Crystal & Symmetry & System & Method & Volume [Å³/atom] \\
\hline
Li$_{8}$SiGeO$_{8}$ & No. 38 & -0.8% [010] uniaxial strain & rigid-ion Morse (force field) & 9.5 \\
MgZn$_{2}$O$_{3}$ & No. 8 & +2.4% [100] uniaxial strain & PET-OMat-S (machine-learned potential) & 12.4 \\
CaIn$_{2}$Se$_{4}$ & No. 121 & - & PBE & 32.9 \\
Zr5Al2C3 & R-3m & +1.5% uniaxial strain along [11-20] & PBEsol & 16.3 \\